Computed values

[PBEsol] Sc₄CoNi₃ (space group P4/mmm): bulk modulus B0 = 120 GPa
[rVV10] W2O3I4 (space group C2/m) (remark: without LO-TO splitting): maximum zone-center phonon frequency (no LO-TO splitting) = 825 cm-1
[MACE-MPA-0 (machine-learned potential)] ordered Rb₁.₅K₀.₅CuP (space group Pm), neutral Rb vacancy (V_Rb) (site 3 of 3), 32-atom supercell, elemental reference states: E_f = 0.16 eV
[r2SCAN] Cs₂K₂ZnSb₂ (space group R-3m), neutral Sb-on-Zn antisite defect (Sb_Zn), supercell size: 28 atoms: average displacement of first-nearest-neighbor atoms away from the defect site = -0.023 Å, largest displacement of a host atom = 1.611 Å